Relaxed structures from a DFT study of the reaction PH3(g) → PH2* + H* (dissociative adsorption; PH2 goes to the Ga adatom and H to the N rest atom) at an adatom and the nearest rest atom (bare Ga and bare N) on clean GaN(000-1)-2×2 with Ga adatoms

They can include metastable forms and reference structures, such as a clean host or a free molecule. Learned potentials proposed many of the starting structures, and made any amorphous part.

A slab (Ga51H21N51P), relaxed in r2SCAN+rVV10 with the first 45 atoms held:
124
Lattice="11.0051 0 0 -5.5026 9.5307 0 0 0 30" pbc="T T F"
H 0.884 0.057 6
H 2.359 0.795 6
H 7.762 2.325 6
H 6.386 3.234 6
H 7.861 3.972 6
H 2.26 5.502 6
H 0.884 6.411 6
H 2.359 7.149 6
H -3.243 8.679 6
N 1.834 0 6.337
N 7.337 3.177 6.337
N 1.834 6.354 6.337
H 7.337 0 6.707
H -0.917 1.588 6.707
H 4.586 1.588 6.707
H 1.834 3.177 6.707
H -0.917 4.765 6.707
H 4.585 4.765 6.707
H -3.668 6.354 6.707
H -0.917 7.942 6.707
H 4.585 7.942 6.707
Ga 1.834 0 8.277
Ga 7.337 0 8.277
Ga -0.917 1.588 8.277
Ga 4.586 1.588 8.277
Ga 1.834 3.177 8.277
Ga 7.337 3.177 8.277
Ga -0.917 4.765 8.277
Ga 4.585 4.765 8.277
Ga -3.668 6.354 8.277
Ga 1.834 6.354 8.277
Ga -0.917 7.942 8.277
Ga 4.585 7.942 8.277
N 3.668 0 8.915
N 9.171 0 8.915
N 0.917 1.588 8.915
N 6.42 1.588 8.915
N -1.834 3.177 8.915
N 3.668 3.177 8.915
N 0.917 4.765 8.915
N 6.42 4.765 8.915
N -1.834 6.354 8.915
N 3.668 6.354 8.915
N -4.585 7.942 8.915
N 0.917 7.942 8.915
Ga 3.664 3.183 10.849
Ga 9.17 0.005 10.857
Ga 0.915 1.586 10.854
Ga 6.432 1.59 10.863
Ga 9.167 3.171 10.869
Ga 0.923 4.769 10.867
Ga 6.423 4.762 10.854
Ga -1.837 6.356 10.855
Ga 3.663 6.35 10.867
Ga -4.58 7.943 10.867
Ga 0.92 7.94 10.854
Ga -1.841 9.523 10.861
N 1.83 0.01 11.521
N -0.904 1.589 11.52
N 4.586 1.587 11.459
N 1.829 3.166 11.515
N 7.33 3.186 11.522
N -0.916 4.765 11.475
N 4.597 4.764 11.514
N 7.33 6.343 11.517
N 1.829 6.363 11.523
N -0.906 7.944 11.514
N 4.587 7.94 11.475
N 1.827 9.521 11.516
Ga 4.596 1.588 13.37
Ga -0.922 4.756 13.404
Ga 4.58 7.951 13.404
Ga 1.812 0.028 13.469
Ga -0.901 1.588 13.482
Ga 1.812 3.148 13.464
Ga 7.33 3.204 13.476
Ga 4.62 4.772 13.463
Ga 7.323 6.332 13.472
Ga 1.82 6.375 13.477
Ga -0.882 7.935 13.463
Ga 1.827 9.503 13.471
N 3.677 0.013 14.028
N 6.405 1.588 14.033
N -1.836 3.18 14.044
N 3.676 3.164 14.026
N 0.918 4.76 14.037
N -1.832 6.356 14.035
N 3.671 6.351 14.037
N -4.584 7.946 14.037
N 3.666 9.527 14.043
N 0.919 1.589 14.268
N 6.417 4.767 14.264
N 0.915 7.941 14.264
Ga 3.691 0.035 15.915
Ga 6.444 1.588 15.941
Ga 3.691 3.142 15.914
Ga -1.799 3.239 15.994
Ga 0.784 4.762 15.957
Ga -1.77 6.237 15.956
Ga 3.733 6.47 15.957
Ga 6.287 7.944 15.957
Ga 3.703 9.468 15.992
Ga 0.86 1.588 16.367
Ga 6.447 4.731 16.361
Ga 0.944 7.976 16.361
N 4.603 1.589 16.565
N -0.925 4.752 16.642
N 4.578 7.956 16.642
N 9.95 1.588 16.742
N 1.904 3.273 16.733
N 4.465 4.756 16.731
N 1.889 6.254 16.716
N -3.614 6.452 16.717
N -1.037 7.95 16.731
N -3.598 9.434 16.733
N 7.396 0.115 16.75
N 7.396 3.06 16.75
H 4.604 1.59 17.584
Ga 2.735 4.793 17.67
Ga -2.768 7.913 17.67
Ga 8.284 1.587 17.923
P 8.085 1.578 20.215
H 9.026 0.518 20.335
H 9.084 2.58 20.355

A slab (Ga51H21N51P), relaxed in r2SCAN+rVV10 with the first 45 atoms held:
124
Lattice="11.0051 0 0 -5.5026 9.5307 0 0 0 30" pbc="T T F"
H 0.884 0.057 6
H 2.359 0.795 6
H 7.762 2.325 6
H 6.386 3.234 6
H 7.861 3.972 6
H 2.26 5.502 6
H 0.884 6.411 6
H 2.359 7.149 6
H -3.243 8.679 6
N 1.834 0 6.337
N 7.337 3.177 6.337
N 1.834 6.354 6.337
H 7.337 0 6.707
H -0.917 1.588 6.707
H 4.586 1.588 6.707
H 1.834 3.177 6.707
H -0.917 4.765 6.707
H 4.585 4.765 6.707
H -3.668 6.354 6.707
H -0.917 7.942 6.707
H 4.585 7.942 6.707
Ga 1.834 0 8.277
Ga 7.337 0 8.277
Ga -0.917 1.588 8.277
Ga 4.586 1.588 8.277
Ga 1.834 3.177 8.277
Ga 7.337 3.177 8.277
Ga -0.917 4.765 8.277
Ga 4.585 4.765 8.277
Ga -3.668 6.354 8.277
Ga 1.834 6.354 8.277
Ga -0.917 7.942 8.277
Ga 4.585 7.942 8.277
N 3.668 0 8.915
N 9.171 0 8.915
N 0.917 1.588 8.915
N 6.42 1.588 8.915
N -1.834 3.177 8.915
N 3.668 3.177 8.915
N 0.917 4.765 8.915
N 6.42 4.765 8.915
N -1.834 6.354 8.915
N 3.668 6.354 8.915
N -4.585 7.942 8.915
N 0.917 7.942 8.915
Ga 3.665 3.184 10.849
Ga 9.17 0.003 10.855
Ga 0.918 1.584 10.854
Ga 6.43 1.591 10.861
Ga 9.168 3.172 10.867
Ga 0.923 4.768 10.867
Ga 6.423 4.766 10.854
Ga -1.838 6.357 10.857
Ga 3.663 6.351 10.867
Ga -4.578 7.942 10.87
Ga 0.917 7.939 10.854
Ga -1.842 9.521 10.863
N 1.83 0.01 11.522
N -0.905 1.589 11.517
N 4.587 1.587 11.459
N 1.829 3.167 11.514
N 7.33 3.185 11.52
N -0.916 4.763 11.475
N 4.597 4.764 11.515
N 7.33 6.343 11.52
N 1.829 6.363 11.523
N -0.905 7.943 11.516
N 4.586 7.941 11.475
N 1.827 9.522 11.514
Ga 4.58 1.579 13.369
Ga -0.922 4.774 13.404
Ga 4.596 7.942 13.405
Ga 1.814 0.019 13.476
Ga -0.892 1.59 13.472
Ga 1.81 3.15 13.463
Ga 7.323 3.211 13.469
Ga 4.622 4.77 13.463
Ga 7.329 6.34 13.483
Ga 1.823 6.376 13.477
Ga -0.89 7.935 13.471
Ga 1.823 9.496 13.463
N 3.677 0.013 14.033
N 9.168 0 14.035
N 6.405 1.588 14.027
N 3.676 3.164 14.026
N 9.167 3.177 14.037
N 0.919 4.762 14.037
N 3.672 6.35 14.037
N -1.83 6.354 14.043
N -4.587 7.945 14.045
N 0.917 1.591 14.264
N 6.418 4.763 14.267
N 0.92 7.943 14.264
Ga 6.378 1.586 15.915
Ga 3.688 3.14 15.913
Ga -1.846 9.509 15.94
Ga -1.769 3.293 15.957
Ga 0.784 4.767 15.957
Ga -1.798 6.292 15.993
Ga 3.738 6.467 15.957
Ga 6.349 7.942 15.994
Ga 3.738 9.417 15.956
Ga 0.934 1.547 16.361
Ga 6.449 4.814 16.366
Ga 0.874 7.936 16.361
N 4.577 1.573 16.565
N -0.925 4.779 16.642
N 4.602 7.942 16.642
N 7.39 0.108 16.731
N 9.975 1.59 16.717
N 7.386 3.068 16.733
N 1.902 3.276 16.731
N 4.467 4.753 16.733
N 1.893 6.256 16.717
N -3.599 6.472 16.743
N -1.047 7.949 16.75
N -3.597 9.421 16.75
H 4.576 1.576 17.584
Ga 8.287 1.588 17.67
Ga 2.736 4.793 17.67
Ga -2.764 7.918 17.924
P -2.66 8.078 20.216
H -2.224 6.729 20.332
H -4.031 7.728 20.351

A slab (Ga51H21N51P), relaxed in r2SCAN+rVV10 with the first 45 atoms held:
124
Lattice="11.0051 0 0 -5.5026 9.5307 0 0 0 30" pbc="T T F"
H 0.884 0.057 6
H 2.359 0.795 6
H 7.762 2.325 6
H 6.386 3.234 6
H 7.861 3.972 6
H 2.26 5.502 6
H 0.884 6.411 6
H 2.359 7.149 6
H -3.243 8.679 6
N 1.834 0 6.337
N 7.337 3.177 6.337
N 1.834 6.354 6.337
H 7.337 0 6.707
H -0.917 1.588 6.707
H 4.586 1.588 6.707
H 1.834 3.177 6.707
H -0.917 4.765 6.707
H 4.585 4.765 6.707
H -3.668 6.354 6.707
H -0.917 7.942 6.707
H 4.585 7.942 6.707
Ga 1.834 0 8.277
Ga 7.337 0 8.277
Ga -0.917 1.588 8.277
Ga 4.586 1.588 8.277
Ga 1.834 3.177 8.277
Ga 7.337 3.177 8.277
Ga -0.917 4.765 8.277
Ga 4.585 4.765 8.277
Ga -3.668 6.354 8.277
Ga 1.834 6.354 8.277
Ga -0.917 7.942 8.277
Ga 4.585 7.942 8.277
N 3.668 0 8.915
N 9.171 0 8.915
N 0.917 1.588 8.915
N 6.42 1.588 8.915
N -1.834 3.177 8.915
N 3.668 3.177 8.915
N 0.917 4.765 8.915
N 6.42 4.765 8.915
N -1.834 6.354 8.915
N 3.668 6.354 8.915
N -4.585 7.942 8.915
N 0.917 7.942 8.915
Ga 3.664 3.183 10.849
Ga 9.17 0.005 10.857
Ga 0.915 1.586 10.854
Ga 6.432 1.59 10.863
Ga 9.167 3.171 10.869
Ga 0.923 4.769 10.867
Ga 6.423 4.762 10.854
Ga -1.837 6.356 10.855
Ga 3.663 6.35 10.867
Ga -4.58 7.943 10.867
Ga 0.92 7.94 10.854
Ga -1.841 9.523 10.861
N 1.83 0.01 11.521
N -0.904 1.589 11.52
N 4.586 1.587 11.459
N 1.829 3.166 11.515
N 7.33 3.186 11.522
N -0.916 4.765 11.475
N 4.597 4.764 11.514
N 7.33 6.343 11.517
N 1.829 6.363 11.523
N -0.906 7.944 11.514
N 4.587 7.94 11.475
N 1.827 9.521 11.516
Ga 4.597 1.588 13.37
Ga -0.922 4.756 13.404
Ga 4.581 7.951 13.404
Ga 1.812 0.028 13.469
Ga -0.901 1.588 13.482
Ga 1.812 3.148 13.464
Ga 7.33 3.203 13.476
Ga 4.62 4.772 13.463
Ga 7.323 6.332 13.472
Ga 1.82 6.375 13.477
Ga -0.882 7.935 13.463
Ga 1.827 9.504 13.471
N 3.677 0.013 14.028
N 6.405 1.588 14.033
N -1.836 3.18 14.044
N 3.676 3.164 14.026
N 0.918 4.76 14.037
N -1.832 6.356 14.035
N 3.671 6.351 14.037
N -4.584 7.946 14.037
N 3.666 9.527 14.043
N 0.919 1.589 14.268
N 6.417 4.767 14.264
N 0.915 7.941 14.264
Ga 3.691 0.035 15.915
Ga 6.445 1.588 15.941
Ga 3.691 3.142 15.914
Ga -1.799 3.24 15.993
Ga 0.784 4.762 15.957
Ga -1.77 6.237 15.956
Ga 3.733 6.47 15.957
Ga 6.287 7.944 15.957
Ga 3.703 9.467 15.992
Ga 0.86 1.588 16.366
Ga 6.447 4.73 16.36
Ga 0.944 7.976 16.361
N 4.603 1.589 16.565
N -0.925 4.752 16.643
N 4.578 7.956 16.643
N 7.397 0.115 16.75
N 9.95 1.588 16.742
N 7.396 3.061 16.75
N 1.904 3.273 16.733
N 4.465 4.756 16.731
N 1.889 6.254 16.717
N -3.613 6.452 16.717
N -1.037 7.95 16.732
N -3.598 9.434 16.733
H 4.604 1.589 17.584
Ga 2.735 4.793 17.67
Ga -2.767 7.913 17.67
Ga 8.287 1.588 17.922
P 8.087 1.596 20.213
H 9.015 2.666 20.332
H 9.096 0.605 20.353
